Computed values

crystal & space group & system & functional & result \\
\hline
HfTaW & Imma & - & HISS+SOC & volume 19.0 Å³/atom \\
MgZr$_{2}$Sn & P4/mmm & - & vdW-DF-C09 & density of states within about 0.2 eV of the Fermi level 0.776 states/eV per atom; mean Fermi velocity 4.246 10⁵ m/s \\
ordered Sc$_{0.2}$Al$_{0.8}$N & I$\bar{4}$m2 & - & MACE-MPA-0 (machine-learned potential) & elastic constant C44 78.46 GPa; Poisson's ratio (Hill average) 0.318; longitudinal speed of sound in a polycrystal 9.273 km/s; transverse speed of sound in a polycrystal 4.789 km/s; elastic Debye temperature 708.8 K \\
Pb$_{2}$MgSnSe$_{4}$ & P2/m & +2.25% uniaxial strain along [010], other dimensions held & HSE06 & calculated band gap 0.29 eV \\